CoTiO3 (R-3) | revPBE+D3 (remark: D3 may have made this false) | highest Γ-point phonon frequency including LO-TO splitting 678 cm-1
chalcopyrite AgGaS2 | r2SCAN+D4 | highest Γ-point phonon frequency including LO-TO splitting 396 cm-1